DFT results

uncovered (110) face of tungsten, surface W atom (bonded to 10 W, and to C and Mo of the adsorbate; level with the adsorbate-free surface's top heavy atom; one of 2 alike) beside the adsorbed product of the step Mo(CO)6 → Mo(CO)5* + CO*, adsorption density 0.88 nm⁻² | PBEsol ΔSCF on r2SCAN+rVV10 geometries (remark: its lab check passed, but had no case like this; the product may have lower forms) | core-level W 4f7/2 binding energy (from the Fermi level, calibrated to one measured line): 31.34 eV | core-level W 4f7/2 binding-energy shift (relative to the substrate's own line): -0.05 eV